DFT results

cadmium monoxide (P63mc), neutral vacancy on the cadmium sublattice (site 1 of 2), 32-atom supercell by PBEsol (remark: doubtful: the moment doesn't fit the electron count, so bands are partly filled on this k-mesh) → net spin magnetisation per cell 1.221 μB, max. atomic spin moment ms 0.342 μB
aluminium trichloride (R-3), neutral interstitial lithium, 32-atom supercell by HSE06+D3(BJ) (remark: doubtful) → net spin magnetisation per cell 0.000 μB, max. atomic spin moment ms 0.000 μB
AgCNO (P21/m), bromine dopant on a carbon site, 1 out of 8 by r2SCAN → net spin magnetisation per cell 1 μB, max. atomic spin moment ms 0.317 μB
C2CdNiO6 (R-3), neutral vacancy on the cadmium sublattice, 40-atom supercell by PBEsol → net spin magnetisation per cell 6 μB, max. atomic spin moment ms 1.562 μB
LaOAt, neutral At vacancy in a sheet, 24-atom cell by optPBE-vdW → net spin magnetisation per cell 1 μB, max. atomic spin moment ms 0.055 μB
triclinic CaGe2O5, carbon dopant on an oxygen site (site 4 of 5), doped with 10% carbon by r2SCAN+D3(BJ)-ATM → net spin magnetisation per cell 2 μB, max. atomic spin moment ms 1.071 μB
Cl2Ni6O19V6 (P1), two dopants in close proximity by r2SCAN+rVV10 → net spin magnetisation per cell 14 μB, max. atomic spin moment ms 1.675 μB
C40 chromium disilicide, iron dopant on a silicon site, 1 out of 18 by LDA → net spin magnetisation per cell 4 μB, max. atomic spin moment ms 2.287 μB
CsCaI3 (R-3c), neutral I vacancy, 30-atom cell by TM → net spin magnetisation per cell 1 μB, max. atomic spin moment ms 0.045 μB
GeMn6N2Zn (P4/mmm), neutral antisite zinc on the germanium sublattice, 40-atom supercell by HSE06 → net spin magnetisation per cell 88.22 μB, max. atomic spin moment ms 3.564 μB
magnesium dicarbide (P42/mnm), selenium dopant on a carbon site, 1 out of 32 by r2SCAN → net spin magnetisation per cell 2 μB, max. atomic spin moment ms 0.744 μB
MnO4Ti (P21/c), neutral vacancy on the oxygen sublattice (next to 2 Mn and 1 Ti), 36-atom supercell by r2SCAN → net spin magnetisation per cell 0.000 μB, max. atomic spin moment ms 3.194 μB